Calculated properties

r2SCAN, harmonic predicts that Ti2Pd3 (space group Cmcm) has a lowest Γ-point optical phonon frequency (r2SCAN, negative if imaginary) of 70 cm-1, a highest q = 0 phonon frequency from the analytic part of the r2SCAN dynamical matrix of 269 cm-1, a lowest r2SCAN vibrational frequency among modes that double the unit cell (negative for an imaginary mode) of 37 cm-1, a r²SCAN minimum phonon frequency (negative if imaginary, otherwise set to 0) of 0 cm-1, a max. phonon freq. (r2SCAN) of 285 cm-1 and an average phonon frequency ⟨ω⟩ calculated with r2SCAN of 154 cm-1.

r2SCAN+U gives CaV<sub>3</sub>O<sub>5</sub> (space group P2<sub>1</sub>/m) a volume per atom of 10.6 Å^3/atom.